Simulation summary

Formula & Symmetry & System & Theory & Remark & Result \\
\hline
rhombohedral Sb2Te3 & R-3m & Ga on Sb's site, with the pure elements as reservoirs & HSE06 hybrid DFT & an unsure finite-size correction; not checked against measurements & formation energy with Fermi level in mid gap -0.23 eV; formation energy with Fermi level at valence band top (charge -1) 0.08 eV; formation energy with Fermi level at valence band top (charge -2) 0.24 eV \\
Mg3CdTe4 & P-43m & Co at the Cd position, chemically ordered alloy, elemental reservoirs (Δμ_i = 0 for all species) & r2SCAN+rVV10 with HSE06 band edges & not checked against measurements & formation energy with Fermi level in mid gap 1.35 eV; most stable charge with Fermi level in mid gap 0.00 e \\
zinc-blende GaSb & F-43m & interstitial Co, with the pure elements as reservoirs & rev-vdW-DF2 with HSE06 band edges & an unsure finite-size correction; a lower state may be missing; not checked against measurements & formation energy with Fermi level in mid gap 2.26 eV; most stable charge with Fermi level in mid gap 1 e \\
stibnite diantimony trisulfide & Pnma & Zn interstitial defect, μ_i = μ_i(pure element) for every species & r2SCAN+rVV10 with HSE06 band edges & a lower state may be missing; not checked against measurements & formation energy with Fermi level in mid gap -0.55 eV; most stable charge with Fermi level in mid gap 2 e \\
zincblende boron monophosphide & - & Sc at the B position, μ_i = μ_i(pure element) for every species & HSE06 hybrid DFT & a hybrid suits this metal reservoir poorly; not checked against measurements & formation energy with Fermi level in mid gap 3.93 eV; most stable charge with Fermi level in mid gap 0.00 e; formation energy with Fermi level at valence band top (charge +1) 3.46 eV; formation energy with Fermi level at valence band top (charge 0) 3.93 eV \\
Ga3AlP4 & P-43m & Se on P's site, an ordered alloy, with the pure elements as reservoirs & HSE06 hybrid DFT & not checked against measurements & formation energy with Fermi level in mid gap -0.03 eV; most stable charge with Fermi level in mid gap 1 e; formation energy with Fermi level at valence band top (charge +1) -1.17 eV; formation energy with Fermi level at valence band top (charge 0) 0.97 eV \\
LiNbO3-type lithium metatantalate & - & Se at the O position, μ_i = μ_i(pure element) for every species & r2SCAN with HSE06 band edges & not checked against measurements & formation energy with Fermi level in mid gap 5.71 eV; most stable charge with Fermi level in mid gap 2 e \\
MgZn3Se4 & P-43m & Gd at the Zn position, chemically ordered alloy, elemental reservoirs (Δμ_i = 0 for all species) & rev-vdW-DF2 with HSE06 band edges & the guest's 4f shell is frozen; not checked against measurements & formation energy with Fermi level in mid gap -1.61 eV; most stable charge with Fermi level in mid gap 1 e \\
tetragonal barium metatitanate & P4mm & Mn at the Ba position, μ_i = μ_i(pure element) for every species & rev-vdW-DF2 with HSE06 band edges & the perfect host is probably unstable at 0 K; not checked against measurements & formation energy with Fermi level in mid gap 3.85 eV; most stable charge with Fermi level in mid gap 1 e \\
GaAlSb2 & P-4m2 & Ru at the Ga position, chemically ordered alloy, elemental reservoirs (Δμ_i = 0 for all species) & HSE06 hybrid DFT & a hybrid suits this metal reservoir poorly; not checked against measurements & formation energy with Fermi level in mid gap 2.16 eV; most stable charge with Fermi level in mid gap 0.00 e; formation energy with Fermi level at valence band top (charge +1) 1.76 eV; formation energy with Fermi level at valence band top (charge 0) 2.16 eV; formation energy with Fermi level at valence band top (charge -1) 2.90 eV; formation energy with Fermi level at valence band top (charge -2) 3.95 eV \\
MgZn7Se8 & F-43m & Rh on Zn's site, an ordered alloy, on the 4b site with 4 Se neighbours at a mean 2.47 Å, with the pure elements as reservoirs & r2SCAN with HSE06 band edges & not checked against measurements & formation energy with Fermi level in mid gap 2.42 eV; most stable charge with Fermi level in mid gap 0.00 e \\
InAl3P4 & P-43m & Fe at the Al position, chemically ordered alloy, elemental reservoirs (Δμ_i = 0 for all species) & HSE06 hybrid DFT & a hybrid suits this metal reservoir poorly; not checked against measurements & formation energy with Fermi level in mid gap 1.49 eV; most stable charge with Fermi level in mid gap -1 e; formation energy with Fermi level at valence band top (charge 0) 1.74 eV; formation energy with Fermi level at valence band top (charge -1) 2.69 eV \\